Compound, Space group, System, Theory, Remark, Result
alpha-gallium nitride, -, "Be–F defect pair (Be_{Ga}–F_{i}), -1 charge state, S = 1/2, symmetry close to Cs", r2SCAN on HSE06 geometries, -, sum of Be atomic spin populations 0.00 electrons; sum of F atomic spin populations 0.11 electrons; sum of Ga atomic spin populations -0.01 electrons; sum of N atomic spin populations 0.90 electrons
beta-gallium oxide, -, "Be–Cl defect pair (Be_{Ga}–Cl_{O}), spin-1/2 center with net charge +1 and roughly C1 symmetry, on the gallium site surrounded by 4 O at 1.84 Å on average and the oxygen site surrounded by 3 Ga at 1.91 Å on average", DD-PBE0 on HSE06 geometries, -, sum of Be atomic spin populations -0.01 electrons; sum of Cl atomic spin populations 0.02 electrons; sum of Ga atomic spin populations -0.02 electrons; sum of O atomic spin populations 1.01 electrons
C, Fd-3m, "Be on C's site next to a vacancy of C, charge +1, spin 1/2, about Cs symmetry", r2SCAN on HSE06 geometries, may not be the lowest state of this charge, sum of Be atomic spin populations 0.11 electrons; sum of C atomic spin populations 0.89 electrons